When orthorhombic In2AlP2Sb (space group Imm2) is calculated with MACE-MPA-0 (machine-learned potential), the bulk modulus is 62 GPa. We ran PET-OMat-S (machine-learned potential) on WMoN2 (space group Pmc21) and found that its bulk modulus is 327 GPa. We ran PET-OMat-S (machine-learned potential) on gallium(III) antimonide (GaSb) and found that its bulk modulus is 46 GPa. Experiment gives it a bulk modulus of 56.5 GPa. We ran GFN1-xTB (tight binding) on cubic Si4SnGe3 (space group P-43m) and found that its bulk modulus is 77 GPa.